Simulation summary

Pt₂Al (Pmma, no. 51) was studied in r²SCAN, where its mean net atomic charge of Pt from Bader analysis equals -1.09 e and its mean net atomic charge of Al from Bader analysis equals 2.18 e. Sc₃MgN (Cm, no. 8) was studied in r²SCAN, where its formation energy from the elements equals -0.84 eV atom⁻¹. Within r²SCAN, Rh₂CrSi (I4/mmm, no. 139) is found to have a formation energy from the elements of -0.58 eV atom⁻¹. Within r²SCAN, Y3Mg3PtAl2 (P-62m) is found to have a volume of 22.9 Å³/atom.